Calculations on tetragonal Nb$_2$Ni$_2$Pt (space group P4/mbm) with r2SCAN yield a volume of 14 Å³ per atom.